Computed values

bare α-Al₂O₃ (0001) substrate, surface Al atom (bonded to 3 O, and to F of the adsorbate; 0.5 Å above the adsorbate-free surface's top heavy atom; one of 2 alike) beside reacted SiF2 (split into Si (on O) and 2 × F (on Al)), coverage 0.73 per nm² / r²SCAN+rVV10 (remark: other products may be lower) / minimum Al–O bond length: 1.72 angstrom / d_max(Al–O): 1.87 angstrom / bond length between surface Al and adsorbate F: 1.65 angstrom